DFT results

[band alignment (HSE06, as a correction to r2SCAN+rVV10)] BaSrZnTeO6 [F-43m], (111) surface, against: water (remark: from the mean of two faces 0.5 eV apart; about 1.4 eV less on a face of like energy; the crystal distorts in a learned potential): margin for making hydrogen at pH 7 by HSE06 = 1.03 eV
[r2SCAN+rVV10] trigonal Bi2In13Se21 [P-3, no. 147]: density = 6.33 g/cm³, energy above competing phases = 13 meV/atom, cohesive energy = 3.30 eV/atom, states at Fermi level = 0.18 per eV per atom